Calculated properties

## Pt₃RhCa₂Ge₄ (P-4m2)
r2SCAN meta-GGA results
V/N: 18.4 A^3/atom

## Au₃Pt₃Te₈ (R-3m)
r2SCAN+rVV10 results
interband ε_2 at 3 eV: 12
interband ε_2 at 5 eV: 9.2

## C₂₆H₁₆N₈O₄ (P-1)
r2SCAN+rVV10 results
splitting of the top two valence bands: 0.00 eV

## InHfH (P-6m2)
r2SCAN meta-GGA results
hafnium electric field gradient (V_zz): 27.3 ×10²¹ V/m²
Hf-site field-gradient asymmetry parameter: 0.00
Hf quadrupolar coupling constant C_Q (absolute value): 2226 MHz
highest Hf NQR frequency: 477 MHz
indium electric field gradient (V_zz): -23.1 ×10²¹ V/m²
In-site field-gradient asymmetry parameter: 0.00

## ZrTb₃Na₃S₈ (R-3m)
HSE06 hybrid DFT results
remark: 4f levels left out
calculated energy band gap: 2.73 eV

## CdHgCs₂Cl₆ (Fm-3m)
r2SCAN+rVV10 results
Cl 3p orbital occupancy per atom: 5.7
VBM-referenced center of mass of the occupied Cl 3p partial DOS: -1.63 eV

## NiSe₂ (P-3m1)
r2SCAN+rVV10 results
formation enthalpy: -0.34 eV/atom
experiment: NiSe2 (Pa-3): formation enthalpy = -115.5 kJ/mol (298.15 K, direct reaction calorimetry)

## ZnRuNiY₂ (Imm2)
r2SCAN meta-GGA results
NN Ni–Ru separation: 2.50 Å
NN Ni–Zn separation: 2.54 Å
NN Y–Ni separation: 2.83 Å

## Au(BF4)F (P4/n)
r2SCAN meta-GGA results
NN B–F separation: 1.40 Å
NN Au–F separation: 2.04 Å

## La₅As₄Se (C2/m)
r2SCAN+rVV10 results
La 5d orbital occupancy per atom: 1.9
La 4f orbital occupancy per atom: 0.2
E_F-referenced center of mass of the occupied La 4f partial DOS: -2.07 eV
As 4s orbital occupancy per atom: 1.5
E_F-referenced center of mass of the occupied As 4s partial DOS: -10.28 eV
As 4p orbital occupancy per atom: 3.8

## MnY₂SrN₄ (Cmcm)
r2SCAN meta-GGA results
V/N: 14.8 A^3/atom

## Lu (R-3m)
r2SCAN meta-GGA results
nearest-neighbour Lu–Lu distance: 3.43 Å

## Ba₃TeSe₂ (Immm)
r2SCAN+rVV10 results
formation enthalpy: -2.28 eV/atom

## Sr₂Sb₂O₂Te₃ (C2/m)
r2SCAN+rVV10 results
DOS effective mass m_d* of the conduction band: 1.4 m0
effective density of states at the conduction band edge at room temperature: 4.3e+19 cm⁻³
energy of the next conduction band above the lowest one: 1.03 eV
effective mass (holes): 0.25 m0
effective hole mass for density of states calculations: 0.32 m0
VB effective density of states at room temperature: 4.5e+18 cm⁻³

## CuFe₄Hf (F-43m)
r2SCAN + spin-orbit coupling results
spin magnetization μ₀M: 1.31 T

## Re₃YbO₁₂ (P6₃/m)
r2SCAN meta-GGA results
magnetic polarization J: 0.045 T